Simulation summary

Compound  Space group  Method  Theoretical energy difference ΔE (absorption onset minus band gap) [eV]  Threshold energy for direct absorption of 10 per micrometer [eV]  Linear absorption coefficient (direct transitions, 589 nm) [per μm]  Ideal solar cell efficiency for a 0.5 μm thick absorber with direct absorption only [%]
Ag2TiTe3O12  C2/m, #12  r2SCAN shifted to the HSE06 gap  0.69  4.12  0.00  3.0